Simulation summary

formula & symmetry & method & formation enthalpy [eV/atom] \\
\hline
Cu8Ni4Fe3AlS16 & P-4 & r2SCAN meta-GGA & -0.49 \\
CuReO$_{4}$ & P3$_{1}$21 & r2SCAN meta-GGA & -1.41 \\